First-principles data

We ran r2SCAN meta-GGA on strontium gallium sulfide (SrGa₂S₄) in Fddd, orthorhombic and found that its average partial charge on strontium by Bader partitioning is 1.59 e, its average partial charge on gallium by Bader partitioning is 1.32 e and its average partial charge on sulfur by Bader partitioning is -1.06 e.
We ran r2SCAN meta-GGA on La₂PN₄ in Pnma, orthorhombic and found that its average partial charge on lanthanum by Bader partitioning is 2.00 e, its average partial charge on phosphorus by Bader partitioning is 3.55 e and its average partial charge on nitrogen by Bader partitioning is -1.89 e.
We ran r2SCAN meta-GGA on K₃InSi₂O₇ in P6₃/mmc, hexagonal and found that its average partial charge on potassium by Bader partitioning is 0.85 e, its average partial charge on indium by Bader partitioning is 2.10 e, its average partial charge on silicon by Bader partitioning is 3.31 e and its average partial charge on oxygen by Bader partitioning is -1.61 e.
When cadmium palladium oxide (Cd₂PdO₄) in Pbam, orthorhombic is calculated with r2SCAN meta-GGA, the average partial charge on cadmium by Bader partitioning is 1.30 e, the average partial charge on palladium by Bader partitioning is 1.48 e and the average partial charge on oxygen by Bader partitioning is -1.02 e.
When lutetium aluminum oxide (Lu₄Al₂O₉) in P2₁/c, monoclinic is calculated with r2SCAN meta-GGA, the average partial charge on lutetium by Bader partitioning is 2.23 e, the average partial charge on aluminum by Bader partitioning is 2.55 e and the average partial charge on oxygen by Bader partitioning is -1.56 e.
We ran r2SCAN meta-GGA on UHO in F4̄3m, cubic and found that its average partial charge on uranium by Bader partitioning is 2.07 e, its average partial charge on oxygen by Bader partitioning is -1.39 e and its average partial charge on hydrogen by Bader partitioning is -0.68 e.
When K2TeS3 in P21/c is calculated with r²SCAN+rVV10, the average partial charge on potassium by Bader partitioning is 0.82 e, the average partial charge on tellurium by Bader partitioning is 1.19 e and the average partial charge on sulfur by Bader partitioning is -0.94 e.
We ran r²SCAN+rVV10 on Na₆AtBr₅ in C2/m, monoclinic and found that its average partial charge on sodium by Bader partitioning is 0.87 e, its average partial charge on astatine by Bader partitioning is -0.81 e and its average partial charge on bromine by Bader partitioning is -0.88 e.